Simulation summary

With DFT-r2SCAN, we obtain for the (100) facet of tetragonal W3Mo in #123 (top layer WMo, then 2 W) a vacuum work function of 4.70 eV.
Calculations on Mg on In's site in InAsS3 in Cmc21 with DD-RSH-CAM yield an acceptor ionization energy (0/-) of 0.01 eV and a transition level ε(0/-) measured down from the CBM of 1.54 eV.
With HSE06 on a learned potential's paths, we obtain for copper diffusing interstitially in orthorhombic K2CuAs in #63 (ion charge: 1, path: the easiest) a migration energy of 0.39 eV.
Calculations on an O_i center in monoclinic BaSi(PO4)2 in #12 with r²SCAN with HSE06 band edges (remark: further charges may be stable) yield a zero-phonon line for electron capture in charge state 0 of 4.05 eV and a Franck–Condon relaxation energy on electron trapping by the 0 charge state of 4.33 eV.
Calculations on the (111) facet of L21 Au2HfIn (top layer In, then Au) with DFT-r2SCAN yield a vacuum work function of 4.40 eV.
With DFT-r2SCAN, we obtain for the (010) facet of triclinic Eu8In3 in #2 (top layer Eu, then Eu2In) a vacuum work function of 2.59 eV.
With PBE0, we obtain for N on O's site next to Y on Ge's site in α-quartz GeO2 in P3121 (remark: N_O–Y_Ge can rearrange into a lower defect; the host may rearrange around N_O–Y_Ge(+2); the host may rearrange around N_O(+2); Y_Ge can rearrange into a lower defect) a binding energy ((N_O–Y_Ge)²⁺ from N_O²⁺ + Y_Ge⁰, energy released on pairing) of 3.46 eV.
With DFT-r2SCAN, we obtain for a neutral V_Fe center in orthorhombic La4FeSb2S10 in #57 (at the Fe-rich extreme) an energy of formation of 0.54 eV.
With DFT-r2SCAN, we obtain for the (101) surface of RbF·H2O in Pnma (ending in RbO2 over 2 H) an out-of-plane displacement of outer rubidium atoms (positive away from the slab centre) of -0.10 Å.
With DFT-HSE06, we obtain for the (001) surface of Si2NCl5 in P21/c (ending in Cl over Cl, Cl, Si and N, from the bulk band edges) an EA of 1.77 eV.
Calculations on the (110) surface of CeRu4P12 in Im-3 (ending in 2 P over Ru2P2) with DFT-r2SCAN yield a vacuum work function of 4.82 eV.
Calculations on a random mixed crystal of Pd3Si0.25P0.75 in #62 with DFT-r2SCAN yield an atomic volume of 14.6 Å³ per atom.
With DFT-r2SCAN, we obtain for the (110) facet of tetragonal TaMoC in #129 (top layer TaMoC, then TaMoC) an average surface stress (fxx + fyy)/2 (positive in tension) of 3.2 N/m.
Calculations on the (110) surface of PtVO4 in I41md (ending in 2 O over PtV, from the bulk band edges) with DFT-HSE06 yield an EA of 5.15 eV.
With DFT-r2SCAN, we obtain for the (111) facet of G-phase Nb6Co16Si7 (top layer 3 Co, then Co) a vacuum work function of 4.26 eV.
Calculations on a H_i center in trigonal Ca2MgO3 in #164 (at the allowed chemical potentials that minimize its formation energy) with r²SCAN with HSE06 band edges yield a charge-state +1 formation energy (EF at the VB maximum) of -1.45 eV and a charge-state -1 formation energy (EF at the VB maximum) of 6.37 eV.